Computed values

[HSE06 on r2SCAN geometries] low-density a-InGaZnO4 (ρ = 4.75 g/cm³), Zn atom (neighbours O at 1.96, 1.97, 2.02 and 2.11 Å; nearest metal Zn at 2.99 Å; 4.05 Å from the defect) at an O vacancy (charge +1; the missing O was bonded to 1 In, 1 Ga and 1 Zn; nearest metals In at 1.8 Å, Zn at 2.0 Å, Ga at 2.8 Å, In at 3.6 Å and Zn at 4.0 Å) (remark: not checked against measurements; a learned potential made the glass; the isotropic part lacks core polarization; this form is never the stable one in HSE06): zinc-67 isotropic hyperfine constant = -4.7 MHz, zinc-67 principal hyperfine parameter A of smallest magnitude = -4.5 MHz, ⁶⁷Zn hyperfine coupling Ayy (intermediate-magnitude principal value) = -4.7 MHz, ⁶⁷Zn hyperfine coupling Azz (largest-magnitude principal value) = -4.9 MHz
[HSE06 on r2SCAN geometries] amorphous ternary oxide containing gallium and zinc in a mole ratio of 1 to 5, Zn atom (neighbours O at 1.95, 1.96, 1.98 and 2.00 Å; nearest metal Zn at 2.75 Å; 4.33 Å from the defect) at an O vacancy (charge +1; the missing O was bonded to 1 Ga and 3 Zn; nearest metals Ga at 1.7 Å, Zn at 1.8 Å, Zn at 2.8 Å, Zn at 2.8 Å and Zn at 3.1 Å) (remark: not checked against measurements; a learned potential made the glass; the isotropic part lacks core polarization; this form is never the stable one in HSE06): zinc-67 isotropic hyperfine constant = 11.4 MHz, zinc-67 principal hyperfine parameter A of smallest magnitude = 10.4 MHz, ⁶⁷Zn hyperfine coupling Ayy (intermediate-magnitude principal value) = 10.7 MHz, ⁶⁷Zn hyperfine coupling Azz (largest-magnitude principal value) = 13.1 MHz
[LAK on r2SCAN geometries] amorphous In-Ga-Zn oxide (In:Ga:Zn = 2:3:1), Zn atom (neighbours O at 1.96, 2.00, 2.04 and 2.06 Å; nearest metal In at 2.77 Å; 1.62 Å from the defect) at an O vacancy (charge +1; the missing O was bonded to 2 In, 1 Ga and 1 Zn; nearest metals Zn at 1.6 Å, In at 1.9 Å, In at 2.4 Å, Ga at 2.6 Å and Ga at 3.7 Å) (remark: not checked against measurements; a learned potential made the glass; it may ionize in a larger cell; the isotropic part lacks core polarization; this form is never the stable one in HSE06): zinc-67 isotropic hyperfine constant = 45.8 MHz, zinc-67 principal hyperfine parameter A of smallest magnitude = 40.7 MHz, ⁶⁷Zn hyperfine coupling Ayy (intermediate-magnitude principal value) = 43.1 MHz, ⁶⁷Zn hyperfine coupling Azz (largest-magnitude principal value) = 53.6 MHz
[LAK on r2SCAN geometries] amorphous InGaZnO_x (In/Ga/Zn molar ratio 1/1/4), Zn atom (neighbours O at 1.90, 1.92 and 1.94 Å; nearest metal Zn at 2.91 Å; 2.16 Å from the defect) at an O vacancy (charge +1; the missing O was bonded to 1 In, 1 Ga and 1 Zn; nearest metals In at 1.9 Å, Zn at 2.2 Å, Ga at 2.8 Å, Zn at 3.1 Å and Zn at 3.3 Å) (remark: not checked against measurements; a learned potential made the glass; it may ionize in a larger cell; the isotropic part lacks core polarization; this form is never the stable one in HSE06): zinc-67 isotropic hyperfine constant = 25.1 MHz, zinc-67 principal hyperfine parameter A of smallest magnitude = 22.6 MHz, ⁶⁷Zn hyperfine coupling Ayy (intermediate-magnitude principal value) = 24.1 MHz, ⁶⁷Zn hyperfine coupling Azz (largest-magnitude principal value) = 28.7 MHz